Simulation summary

## InSb (F-43m) with S on 3.12% of the Sb sites (4.5×10²⁰ cm⁻³), periodic array of neutral dopants, at the undoped r2SCAN+rVV10 lattice, no spin-orbit coupling
r²SCAN results
remark: the same calculation in HSE06 missed its lab check
Burstein–Moss shift ΔEBM (undoped host, rigid bands, same electron concentration): 1.016 eV
electron optical mass (pristine host, rigid-band model, same carrier concentration): 0.181 mₑ
unscreened Drude plasma frequency of the pure host with equivalent rigid-band electron doping: 1.86 eV

## S(ads) on the Nb (110) facet, 1.6 sulfur atoms per square nanometre, energetically most favourable site
r2SCAN+rVV10 on rescaled rev-vdW-DF2 geometries results
remark: the same calculation in rev-vdW-DF2 missed its lab check on pure metals
ΔE_ads for H2S(g) + * → S* + H2(g) (negative if exothermic): -3.55 eV